crystal  symmetry  case  theory  result
chalcopyrite CdSiSb2  -  temperature: 300  DFT-PBEsol  largest principal value of the PBEsol BTE lattice thermal conductivity tensor at 300 K 5.35 W/mK; PBEsol-BTE mean phonon thermal conductivity at 300 K neglecting phonon-isotope scattering 5.29 W/mK; four-phonon scattering fraction for heat-carrying phonons at 300 K (BTE, PBEsol) 21.3 %; Λ50 (PBEsol phonon BTE, 300 K) 177.9 nm; phonon thermal conductivity in the a direction at 300 K from the BTE with PBEsol force constants 5.35 W/mK; lattice thermal conductivity along the b axis at 300 K from the Boltzmann transport equation with PBEsol 5.35 W/mK
Cu2NiO3  Pmmn  -  DFT-r2SCAN  bulk modulus B0 130 GPa
SrTa4O6  P4/mmm  -  DFT-r2SCAN  ρ 10.78 g/cm^3; E_hull (compound itself excluded from the hull) 47 meV per atom; cohesive energy (E_coh) 7.26 eV per atom; density of states at the Fermi level 0.17 per eV per atom
Gd2Mo4O15  P2_1/c  -  r²SCAN+U  ρ 4.66 g/cm^3; E_hull (compound itself excluded from the hull) 44 meV per atom
Ba4HfAs4  P4_2/nmc  -  r²SCAN+rVV10  total magnetic moment per atom 0.0 Bohr magnetons per atom
KCaBiCl6  P-31c  -  DFT-HSE06  total magnetic moment per atom 0.0 Bohr magnetons per atom
Y3InN2  P63/mmc  -  DFT-r2SCAN  ρ 5.98 g/cm^3; E_hull (compound itself excluded from the hull) 49 meV per atom; cohesive energy (E_coh) 5.53 eV per atom; density of states at the Fermi level 0.32 per eV per atom
Cs2HgAsI6  Fm-3m  -  G0W0@r²SCAN  Fermi-level band narrowing in r2SCAN-based single-shot GW -8 %; G0W0 occupied bandwidth (r2SCAN starting point) 6.00 eV; Fermi-level renormalisation factor Z from single-shot GW on r²SCAN 0.694